First-principles data

We ran r²SCAN+U on Zn2FeScO5 in No. 6 and found that its theoretical minimum direct band gap is 2.58 eV.